Simulation summary

compound	symmetry	measured	functional	refractive index	birefringence
Li<sub>4</sub>BaTe<sub>3</sub>	P4/mmm, tetragonal	-	r2SCAN, of the electrons alone, at long wavelengths	2.316	0.021
fergusonite LuTaO<sub>4</sub>	C2/c, monoclinic	-	r2SCAN, of the electrons alone, at long wavelengths	2.098	0.123
CuCoO<sub>2</sub> delafossite	-	-	r2SCAN+U, of the electrons alone, at long wavelengths	3.020	0.309
dolomite CaMg(CO<sub>3</sub>)<sub>2</sub>	-	refractive index 1.62 (dolomite, single value for birefringent mineral), size of the birefringence 0.179 (dolomite, single crystal, at 589 nm, maximum birefringence)	HSE06, of the electrons alone, at long wavelengths	1.604	0.163
Ca<sub>4</sub>SbAsO	I4mm, tetragonal	-	r2SCAN, of the electrons alone, at long wavelengths	2.690	0.076
CdAsO<sub>2</sub>Cl	P1, triclinic	-	HSE06+D3, of the electrons alone, at long wavelengths	1.868	0.144
GdLuO<sub>3</sub>	R3c, rhombohedral	-	PBEsol, of the electrons alone	2.139	0.064
MgW<sub>3</sub>N<sub>6</sub>	P6<sub>3</sub>/mmc, hexagonal	-	r2SCAN, of the electrons alone	3.394	0.817
Ba<sub>2</sub>CuO<sub>2</sub>Cl	R3m, rhombohedral	-	r2SCAN, of the electrons alone, at long wavelengths	1.889	0.097
ZrSnF<sub>6</sub>	R-3, rhombohedral	-	r2SCAN+U, of the electrons alone	1.539	0.008
CsPt<sub>2</sub>O<sub>3</sub>	P-3m1, trigonal	-	r2SCAN, of the electrons alone	2.362	0.711
Cs<sub>3</sub>Au<sub>3</sub>As<sub>2</sub>	R-3m, rhombohedral	-	r2SCAN, of the electrons alone, at long wavelengths	2.614	0.349